Simulation summary

| Crystal | Space group | Case | Method | Result |
|---|---|---|---|---|
| K1 Pr1 Te4(100) surface | P4/nbm | thickness t = 10.2 Å | PBEsol | mean distance to the nearest neighbour 2.994 Å; distance between the film's outermost nuclei 8.702 Å; shortest distance between two atoms 2.800 Å |
| K1 Na2 O4 V1 | - | thin film exposing the (100) face, thickness ≈ 14 Å, indices referred to the ordered cell, S substituted for the outermost O | PBEsol | mean distance to the nearest neighbour 2.015 Å; height between the outermost atoms 14.34 Å; distance from a replaced site to the nearest atom of the rest of the film 2.147 Å |
| Al3 Hf3 Ni1 Pt2(10-10) surface | P-62m | thickness t = 18.3 Å | r²SCAN | mean distance to the nearest neighbour 2.604 Å; distance between the film's outermost nuclei 16.80 Å; shortest distance between two atoms 2.439 Å |
| Co3 Ni1 Pd3(11-20) surface | R3m | thickness t = 3.9 Å | PBEsol | mean distance to the nearest neighbour 2.394 Å; distance between the film's outermost nuclei 2.734 Å; shortest distance between two atoms 2.181 Å |
| Y3Fe2B2N3 | I4/mmm | (100) surface, 3.4 Å film | PBEsol | mean distance to the nearest neighbour 1.859 Å; distance between the film's outermost nuclei 2.305 Å; shortest distance between two atoms 1.401 Å |
| Au1 In2 Pd1(110) surface | Fm-3m | thickness t = 9.4 Å | r²SCAN | mean distance to the nearest neighbour 2.825 Å; distance between the film's outermost nuclei 7.550 Å; shortest distance between two atoms 2.728 Å |
| As2 Se1 Te2 | R-3m | 2D sheet, layer count 2 | HSE06+D3 | mean distance to the nearest neighbour 2.780 Å; height between the outermost atoms 16.34 Å; mean spacing of the layers 9.811 Å |
| Co3 Ni1 O8 | R-3m | 2D sheet, 1-layer | r²SCAN+rVV10 | mean distance to the nearest neighbour 1.857 Å; height between the outermost atoms 1.888 Å; lattice constant a 5.558 Å |
| Ni8 P2 Sc1(001) surface | C2/m | thickness t = 13.4 Å | r²SCAN | mean distance to the nearest neighbour 2.204 Å; distance between the film's outermost nuclei 11.70 Å; shortest distance between two atoms 2.118 Å |
| Ag1 Au1 Ca4 N2(010) surface | Amm2 | thickness t = 8.8 Å | r²SCAN | mean distance to the nearest neighbour 2.430 Å; distance between the film's outermost nuclei 7.442 Å; shortest distance between two atoms 2.197 Å |
| Al1 Ni1 Ru1(001) surface | Cmcm | thickness t = 3.8 Å | PBEsol | mean distance to the nearest neighbour 2.467 Å; distance between the film's outermost nuclei 2.071 Å; shortest distance between two atoms 2.384 Å |
| Au1 Si1 Y1(11-20) surface | P63mc | thickness t = 4.3 Å | r²SCAN | mean distance to the nearest neighbour 2.655 Å; distance between the film's outermost nuclei 2.302 Å; shortest distance between two atoms 2.525 Å |
| orthorhombic Cu3Ge(100) surface | - | thickness t = 6.2 Å | r²SCAN | mean distance to the nearest neighbour 2.568 Å; distance between the film's outermost nuclei 4.470 Å; shortest distance between two atoms 2.528 Å |
| Cl1 Cu1 Se2 | P21/c | 2D sheet, layer count 5 | r²SCAN+D3(BJ) | mean distance to the nearest neighbour 2.286 Å; height between the outermost atoms 23.12 Å; mean spacing of the layers 5.069 Å |
| Zr3RhN | - | (110) film, about 9 Å thick (on the ordered crystal's own axes), with Ti for the outermost Zr | PBEsol | mean distance to the nearest neighbour 2.230 Å; height between the outermost atoms 7.875 Å; distance from a replaced site to the nearest atom of the rest of the film 1.921 Å |
| Ir1 Rh1 W1 | - | thin film exposing the (010) face, thickness ≈ 9 Å, indices referred to the ordered cell, Co substituted for the outermost Ir | PBEsol | mean distance to the nearest neighbour 2.552 Å; height between the outermost atoms 6.431 Å; distance from a replaced site to the nearest atom of the rest of the film 2.518 Å |